{"compound": "Cu3Ni3Pt", "space_group": "R3m, #160", "method": "EAM (force field)", "Voigt–Reuss–Hill shear modulus [GPa]": 59.69, "VRH-averaged elastic modulus E [GPa]": 157.6, "elastic tensor component C11 [GPa]": 244.9, "elastic tensor component C12 [GPa]": 107.7, "elastic tensor component C13 [GPa]": 85.56, "elastic tensor component C33 [GPa]": 264.2}
{"compound": "MnNiP", "space_group": "P4/nmm, #129", "method": "MACE-MPA-0 (machine-learned potential)", "Voigt–Reuss–Hill shear modulus [GPa]": 70.13, "VRH-averaged elastic modulus E [GPa]": 179.1, "elastic tensor component C11 [GPa]": 185.6, "elastic tensor component C12 [GPa]": 94.58, "elastic tensor component C13 [GPa]": 92.07, "elastic tensor component C33 [GPa]": 303.2}
{"compound": "Y6AlN7", "space_group": "I4/mmm", "method": "PET-OMat-S (machine-learned potential)", "Voigt–Reuss–Hill shear modulus [GPa]": 116.5, "VRH-averaged elastic modulus E [GPa]": 278.3, "elastic tensor component C11 [GPa]": 308.7, "elastic tensor component C12 [GPa]": 60.07, "elastic tensor component C13 [GPa]": 82.40, "elastic tensor component C33 [GPa]": 296.4}
{"compound": "AgNiTi4", "space_group": "P4/mmm, #123", "method": "PET-OMat-S (machine-learned potential)", "Voigt–Reuss–Hill shear modulus [GPa]": 55.07, "VRH-averaged elastic modulus E [GPa]": 143.3, "elastic tensor component C11 [GPa]": 192.9, "elastic tensor component C12 [GPa]": 65.58, "elastic tensor component C13 [GPa]": 100.9, "elastic tensor component C33 [GPa]": 160.9}
{"compound": "hcp Kr", "space_group": "P63/mmc", "system": "at 1.5 GPa", "method": "rVV10", "Voigt–Reuss–Hill shear modulus [GPa]": 6.05, "VRH-averaged elastic modulus E [GPa]": 15.94, "elastic tensor component C11 [GPa]": 23.35, "elastic tensor component C12 [GPa]": 12.01, "elastic tensor component C13 [GPa]": 8.41}
{"compound": "MnTiW2", "space_group": "P4/nmm, #129", "method": "SevenNet-l3i5 (machine-learned potential)", "Voigt–Reuss–Hill shear modulus [GPa]": 50.34, "VRH-averaged elastic modulus E [GPa]": 140.1, "elastic tensor component C11 [GPa]": 297.4, "elastic tensor component C12 [GPa]": 167.1, "elastic tensor component C13 [GPa]": 184.6, "elastic tensor component C33 [GPa]": 272.8}
{"compound": "ordered Sr0.75Ca0.25O", "space_group": "Cmmm, #65", "method": "MACE-MPA-0 (machine-learned potential)", "Voigt–Reuss–Hill shear modulus [GPa]": 58.89, "VRH-averaged elastic modulus E [GPa]": 144.4, "polycrystalline Poisson's ratio ν (Hill average)": 0.226, "longitudinal acoustic velocity (polycrystalline average) [km/s]": 6.045, "speed of sound (shear waves, polycrystal) [km/s]": 3.595, "θ_D from elastic constants [K]": 463.5}
{"compound": "Al2As2Ca", "space_group": "P6_3/mmc, #194", "system": "on the lattice of CaTl2As2", "method": "DFT-r2SCAN", "Voigt–Reuss–Hill shear modulus [GPa]": 28.04, "VRH-averaged elastic modulus E [GPa]": 60.10, "elastic tensor component C11 [GPa]": 63.23, "elastic tensor component C12 [GPa]": 4.82, "elastic tensor component C13 [GPa]": 1.50}
{"compound": "Au2InLaZn2", "space_group": "C2/m, #12", "method": "SevenNet-l3i5 (machine-learned potential)", "Voigt–Reuss–Hill shear modulus [GPa]": 12.42, "VRH-averaged elastic modulus E [GPa]": 35.30, "polycrystalline Poisson's ratio ν (Hill average)": 0.420, "longitudinal acoustic velocity (polycrystalline average) [km/s]": 3.004, "speed of sound (shear waves, polycrystal) [km/s]": 1.113, "θ_D from elastic constants [K]": 135.3}
{"compound": "Si6H22N2O6P2", "space_group": "P21/c", "method": "rVV10", "Voigt–Reuss–Hill shear modulus [GPa]": 5.61, "VRH-averaged elastic modulus E [GPa]": 14.29, "polycrystalline Poisson's ratio ν (Hill average)": 0.272}
{"compound": "CInOY", "space_group": "R-3m, #166", "method": "SevenNet-0 (machine-learned potential)", "Voigt–Reuss–Hill shear modulus [GPa]": 45.37, "VRH-averaged elastic modulus E [GPa]": 120.6, "elastic tensor component C11 [GPa]": 223.5, "elastic tensor component C12 [GPa]": 81.23, "elastic tensor component C13 [GPa]": 73.19, "elastic tensor component C33 [GPa]": 170.6}
{"compound": "LaPt", "space_group": "P63/mmc", "method": "PET-OMat-S (machine-learned potential)", "Voigt–Reuss–Hill shear modulus [GPa]": 26.00, "VRH-averaged elastic modulus E [GPa]": 70.46, "elastic tensor component C11 [GPa]": 112.0, "elastic tensor component C12 [GPa]": 68.77, "elastic tensor component C13 [GPa]": 61.41, "elastic tensor component C33 [GPa]": 123.0}
{"compound": "In3Ga2As5", "space_group": "C2", "method": "SevenNet-l3i5 (machine-learned potential)", "Voigt–Reuss–Hill shear modulus [GPa]": 25.21, "VRH-averaged elastic modulus E [GPa]": 65.19, "polycrystalline Poisson's ratio ν (Hill average)": 0.293, "empirically estimated Vickers hardness [GPa]": 3.807, "longitudinal acoustic velocity (polycrystalline average) [km/s]": 4.053, "speed of sound (shear waves, polycrystal) [km/s]": 2.195}
{"compound": "La5Ag4Zn", "space_group": "P4/mmm", "method": "PET-OMAD-S (machine-learned potential)", "remark": "doubtful: it relaxed to a cell whose proportions differ from the given one's by over 8%", "Voigt–Reuss–Hill shear modulus [GPa]": 10.65, "VRH-averaged elastic modulus E [GPa]": 29.90, "elastic tensor component C11 [GPa]": 64.02, "elastic tensor component C12 [GPa]": 55.77, "elastic tensor component C13 [GPa]": 49.49, "elastic tensor component C33 [GPa]": 49.45}
{"compound": "O8Ta2TiW", "space_group": "Cm, #8", "method": "PET-OMat-S (machine-learned potential)", "Voigt–Reuss–Hill shear modulus [GPa]": 53.25, "VRH-averaged elastic modulus E [GPa]": 143.6, "polycrystalline Poisson's ratio ν (Hill average)": 0.349, "longitudinal acoustic velocity (polycrystalline average) [km/s]": 5.591, "speed of sound (shear waves, polycrystal) [km/s]": 2.694, "θ_D from elastic constants [K]": 377.6}
{"compound": "Mn2SmSn2", "space_group": "I4/mmm, #139", "method": "SevenNet-0 (machine-learned potential)", "remark": "not the ground state", "Voigt–Reuss–Hill shear modulus [GPa]": 14.79, "VRH-averaged elastic modulus E [GPa]": 41.07, "elastic tensor component C11 [GPa]": 76.04, "elastic tensor component C12 [GPa]": 53.92, "elastic tensor component C13 [GPa]": 50.75, "elastic tensor component C33 [GPa]": 91.10}
{"compound": "Ni5Cu3", "space_group": "Cmmm", "method": "MACE-MPA-0 (machine-learned potential)", "Voigt–Reuss–Hill shear modulus [GPa]": 73.29, "VRH-averaged elastic modulus E [GPa]": 192.0, "polycrystalline Poisson's ratio ν (Hill average)": 0.310, "longitudinal acoustic velocity (polycrystalline average) [km/s]": 5.472, "speed of sound (shear waves, polycrystal) [km/s]": 2.872, "θ_D from elastic constants [K]": 426.1}
{"compound": "Hf4N4W", "space_group": "I4/m, #87", "method": "MACE-MPA-0 (machine-learned potential)", "Voigt–Reuss–Hill shear modulus [GPa]": 109.0, "VRH-averaged elastic modulus E [GPa]": 284.8, "elastic tensor component C11 [GPa]": 372.7, "elastic tensor component C12 [GPa]": 211.1, "elastic tensor component C13 [GPa]": 137.0, "elastic tensor component C33 [GPa]": 499.1}
{"compound": "AlAu6Co", "space_group": "P4/mmm, #123", "method": "EAM (force field)", "remark": "not the ground state", "Voigt–Reuss–Hill shear modulus [GPa]": 32.93, "VRH-averaged elastic modulus E [GPa]": 92.22, "elastic tensor component C11 [GPa]": 181.2, "elastic tensor component C12 [GPa]": 141.9, "elastic tensor component C13 [GPa]": 140.5, "elastic tensor component C33 [GPa]": 176.5}
{"compound": "In3Ru", "space_group": "P4_2/mnm, #136", "method": "DFT-PBEsol", "Voigt–Reuss–Hill shear modulus [GPa]": 53.79, "VRH-averaged elastic modulus E [GPa]": 136.1, "elastic tensor component C11 [GPa]": 168.2, "elastic tensor component C12 [GPa]": 64.26, "elastic tensor component C13 [GPa]": 72.23}
{"compound": "Ru3Pt5", "space_group": "Cmmm", "method": "PET-OMat-S (machine-learned potential)", "Voigt–Reuss–Hill shear modulus [GPa]": 113.5, "VRH-averaged elastic modulus E [GPa]": 297.0, "polycrystalline Poisson's ratio ν (Hill average)": 0.308, "longitudinal acoustic velocity (polycrystalline average) [km/s]": 4.792, "speed of sound (shear waves, polycrystal) [km/s]": 2.522, "θ_D from elastic constants [K]": 341.4}
{"compound": "Pt2Ru3Sc6", "space_group": "Immm, #71", "method": "PET-OMat-S (machine-learned potential)", "Voigt–Reuss–Hill shear modulus [GPa]": 44.53, "VRH-averaged elastic modulus E [GPa]": 118.4, "polycrystalline Poisson's ratio ν (Hill average)": 0.329, "longitudinal acoustic velocity (polycrystalline average) [km/s]": 4.689, "speed of sound (shear waves, polycrystal) [km/s]": 2.366, "θ_D from elastic constants [K]": 299.8}
{"compound": "indium(III) nitride", "space_group": "P4_2/mnm, #136", "method": "GFN1-xTB (tight binding)", "Voigt–Reuss–Hill shear modulus [GPa]": 23.59, "VRH-averaged elastic modulus E [GPa]": 63.31, "elastic tensor component C11 [GPa]": 87.85, "elastic tensor component C12 [GPa]": 49.81, "elastic tensor component C13 [GPa]": 51.85, "elastic tensor component C33 [GPa]": 128.0}
{"compound": "IrSb2Zr6", "space_group": "P-62m, #189", "method": "MACE-MPA-0 (machine-learned potential)", "Voigt–Reuss–Hill shear modulus [GPa]": 52.55, "VRH-averaged elastic modulus E [GPa]": 136.8, "elastic tensor component C11 [GPa]": 185.6, "elastic tensor component C12 [GPa]": 97.14, "elastic tensor component C13 [GPa]": 83.22, "elastic tensor component C33 [GPa]": 146.9}